pristine rutile TiO<sub>2</sub>(110), top Ti atom (originally bonded to 5 O) carrying 1 Me2amd (the surface has 1 H on its O atoms; Me2amd = N,N'-dimethylacetamidinate), lateral cell area of 1.15 nm² | r2SCAN+rVV10 (remark: sensitive to the slab's thickness) | Bader partial charge on the titanium atom: 2.34 e | Q<sub>Bader</sub>(ligands, total): -0.39 e | displacement of the Ti atom toward the vacuum: 0.24 Å | minimum Ti-surface bond length: 1.93 Å | number of bonds still linking the Ti atom to the surface: 5
InAl7N8 (space group Cm), Ti on Al's site, an ordered alloy, on the 4b site with 4 N neighbours at a mean 1.90 Å | DFT (r2SCAN) | Bader charge on Ti for defect charge state q = +1: 2.06 e | Bader charge on Ti for defect charge state q = 0: 1.79 e
monoclinic HfZrO<sub>4</sub> (space group P2<sub>1</sub>, no. 4), Ti<sub>Zr</sub> defect, atomically ordered alloy | DFT (r2SCAN) | Bader charge on Ti for defect charge state q = +2: 2.33 e | Bader charge on Ti for defect charge state q = 0: 2.35 e | Bader charge on Ti for defect charge state q = -1: 2.06 e | Bader charge on Ti for defect charge state q = -2: 1.72 e
WO3 (space group P21/c), Ti on W's site | DFT (r2SCAN) (remark: this charge state isn't settled) | Bader charge on Ti for defect charge state q = +2: 2.34 e | Bader charge on Ti for defect charge state q = +1: 2.34 e | Bader charge on Ti for defect charge state q = -2: 2.36 e
hexagonal La<sub>2</sub>O<sub>3</sub>, Ti<sub>La</sub> defect | DFT (r2SCAN) (remark: this charge state isn't settled) | Bader charge on Ti for defect charge state q = -1: 1.53 e
wurtzite ZnO (space group P6<sub>3</sub>mc, no. 186), Ti<sub>i</sub> defect | DFT (r2SCAN) (remark: this charge state isn't settled) | Bader charge on Ti for defect charge state q = +4: 2.22 e
alpha-Ga<sub>2</sub>O<sub>3</sub>, Ti<sub>i</sub> defect | DFT (r2SCAN) (remark: the guest may have taken a host atom's site) | Bader charge on Ti for defect charge state q = +4: 2.36 e
cubic In<sub>4</sub>AsP<sub>3</sub> (space group P-43m, no. 215), Ti<sub>i</sub> defect, atomically ordered alloy | r2SCAN+rVV10 | Bader charge on Ti for defect charge state q = +4: 1.55 e | Bader charge on Ti for defect charge state q = +3: 1.45 e | Bader charge on Ti for defect charge state q = +2: 1.29 e | Bader charge on Ti for defect charge state q = +1: 1.07 e
ZB InAs, Ti<sub>i</sub> defect | r2SCAN+rVV10 | Bader charge on Ti for defect charge state q = +3: 1.39 e | Bader charge on Ti for defect charge state q = +2: 1.25 e
an adatom of Ti on free-standing monolayer 1T-PtSe2 | hybrid DFT (HSE06) (remark: the same atoms are lower as another defect; such sites, shapes and spins missed their lab check) | Bader partial charge on the Ti atom, cell charge -1: 1.67 e